| Crystal | Case | Functional | Remark | log₁₀ of the net reaction rate per surface site (s⁻¹) at 250 °C, side reactions ignored | log₁₀ of the net reaction rate per surface site (s⁻¹) at 400 °C, side reactions ignored | log₁₀ of the net reaction rate per surface site (s⁻¹) at 550 °C, side reactions ignored |
|---|---|---|---|---|---|---|
| w-CoO(0001) with a bridging OH density of 5.7 × 10¹⁴ cm⁻² (Co native oxide model) | reaction MoO2Cl2 → MoO2Cl* + Cl* at a full inhibitor layer of aniline (bound by aniline + OH* → C6H6N* + H2O; 3.6 per nm²), less one molecule per cell,, 1.40 nm² cell, gas at 10 Pa | transition-state theory on r²SCAN+rVV10 | not checked against measurements; from a constrained structure, not a true saddle; other bonds change too; the constraint may raise the top; with estimated vibrations | 4.2 | 4.2 | 4.1 |